First-principles data

r²SCAN+rVV10 run on MoS4Te in P2/m, (100)-plane biaxial strain: +3% finished: longest Te bond length in the first coordination shell = 2.651 Å, ε_zz (z normal to the (100) plane) = -2.182 %
HSE06 run on ClIO2PbSrZn in Cm (remark: without LO-TO splitting) finished: highest phonon wavenumber at q = 0 (without LO–TO splitting) = 631 cm^-1
HSE06 run on CaGaIr2Y in Imm2 finished: calculated bandgap = 0.00 eV
DD-r²SCANH run on FHOZn in R3m, starting from the R3m structure finished: calculated bandgap = 7.61 eV [observed: FHOZn (Pna21): optical gap = 3.25 eV (298 K, indirect transition assumed in Tauc analysis, UV-Vis Tauc plot)]
SCAN+rVV10 run on CIn3N3Si in Pm finished: E_form = -0.19 eV/atom
PBEsol+DMFT run on MoNbP3V in R3, (0001)-plane biaxial strain: +0.8% finished: maximum dynamically screened moment of a d shell in the paramagnetic state = 0.215 Bohr magnetons, largest instantaneous d-shell magnetic moment = 1.860 Bohr magnetons, quasiparticle mass enhancement = 1.181
PET-OMAD-S (machine-learned potential) run on Cd4Hg2STe5 in P3m1, (0001)-plane biaxial strain: -2% (remark: without LO-TO splitting) finished: highest phonon wavenumber at q = 0 (without LO–TO splitting) = 265 cm^-1
PBEsol+D3(BJ) run on zinc-blende cadmium sulfide in F-43m (remark: doubtful) finished: total (electronic + ionic) dielectric constant = 9.5 [observed: CdS (P63mc): static permittivity = 9.02 (single crystal, 300 K, component for shear acoustic mode)]
PET-OMat-S (machine-learned potential) run on Mo6Ta4TiZr in C2/m finished: E_form = -0.11 eV/atom
LDA run on HfMn3CuZn in R3m (remark: doubtful: it includes the strain energy of another functional's geometry) finished: E_form = -0.04 eV/atom
PBEsol run on Al3AsInP2Sb in Cm finished: calculated bandgap = 0.60 eV
r²SCAN+D3(BJ) run on AsBi3Se6 in R3m, (0001)-plane biaxial strain: +2% finished: ε_zz (z normal to the (0001) plane) = -2.185 %
PET-OMat-S (machine-learned potential) run on As2Ru2Sr in I4/mmm finished: average volume per atom = 20.2 A^3/atom
HSE06 run on Ta7W in Cmmm finished: bulk modulus B_0 = 214 GPa
r2SCAN run on AgNi in R-3m (remark: doubtful) finished: net magnetization = 0.32 μ_B/atom
PET-OMat-S (machine-learned potential) run on PdTeY2 in R3m finished: E_form = -1.07 eV/atom